According to LDA, Ga₂Mg₂Se₃Te₂ (P3̄m1) has a volume of 25 Å³/atom.
At the rMS-RPBEl level, AgNi₂Ta (I4/mmm) shows a volume of 14 Å³/atom.
According to HSE06+D3, BaBrO (C2/m) has a volume of 26 Å³/atom.
According to PET-MAD-S 1.6 (machine-learned potential), Cd₂MgSe₄Zn (P3m1) has a volume of 27 Å³/atom.
According to r2SCAN+D3(BJ)-ATM, AlAsPSc (R3m) has a volume of 24 Å³/atom.
According to r2SCAN, C₄HfNbTa₂ (P4/mmm) has a volume of 11 Å³/atom.
At the rVV10 level, ClHLu (R3̄m) shows a volume of 17 Å³/atom.
At the r2SCAN level, PdAl (P213) (+1% biaxial strain in the (001) plane) shows a volume of 15 Å³/atom.